Calculated properties

Crystal	Space group	Case	Functional	Result
SnAg3Te3	R-3, No. 148	-	r2SCAN+rVV10	density 7.27 g/cm³; energy above competing phases 45 meV/atom; cohesive energy 3.04 eV/atom; states at Fermi level 0.25 per eV per atom
MgSrN	Cmcm, No. 63	-	r²SCAN	volume 23 Å³ per atom
KNdO2	R-3m	-	a thermal average over PBEsol's bands (fitted to HSE06's)	electrons' conductivity mass on HSE06's bands 0.702 mₑ
Al2BiP	I-42d	temperature: 300	r²SCAN	lattice thermal conductivity in its best direction at 300 K by the Boltzmann equation in r2SCAN 23.63 W/(m K); mean lattice thermal conductivity with one isotope of each element at 300 K by the Boltzmann equation in r2SCAN 22.52 W/(m K); share of the heat-carrying phonons' scattering that is by four-phonon collisions at 300 K by the Boltzmann equation in r2SCAN 8.0 %; free path beyond which half of the heat is carried at 300 K by the Boltzmann equation in r2SCAN 776.5 nm; lattice thermal conductivity along a at 300 K by the Boltzmann equation in r2SCAN 23.63 W/(m K); lattice thermal conductivity along b at 300 K by the Boltzmann equation in r2SCAN 23.63 W/(m K)
PS2	P21, No. 4	-	r2SCAN+rVV10	computed Kane energy of the transition across the least direct gap 0.38 eV; computed height of the onset of absorption above the band gap 0.17 eV
Sc2In4O9	P-3c1	-	HSE06	magnetic moment 0.0 μB per atom
Tl2Se3	P21/c, No. 14	-	r2SCAN with spin-orbit coupling	inversion energy by r2SCAN (negative if inverted) 0.79 eV
GaSn2Bi	I-42d	-	r²SCAN	root-mean-square Fermi velocity 5.59 10⁵ m/s; plasma frequency along a 1.48 eV; plasma frequency along b 1.48 eV; plasma frequency along c 1.46 eV